First-principles data

[HSE06@PBE] MgSSeSn(11-20) [R3m], 3.9 Å slab: theoretical Eg^dir = 3.230 eV
[DFT (PBEsol)] HgSeTeZn(11-20) [P3m1], 4.3 Å slab: theoretical Eg^dir = 1.995 eV